Computed values

We ran rev-vdW-DF2//r2SCAN+rVV10 on the reaction Mo(cht)(CO)3 → Mo(cht)(CO)2* + CO* (Mo(cht)(CO)3 = tricarbonyl(cycloheptatriene)molybdenum) on bare Ru(0001) surface (1.01 nm² periodic slab model) (remark: not checked against measurements) and found that its energy change of reaction from isolated reactants to adsorbed products is -4.25 eV.